Calculated properties

crystal; case; functional; remark; ΔE_mix vs. isostructural 2D Ti2SSe3 and 2D Ti2STe3 [meV per atom]
Ti2STeSe2; sheet; GGA-PBE; doubtful: the cell and its end members may not have kept one structure; -2.368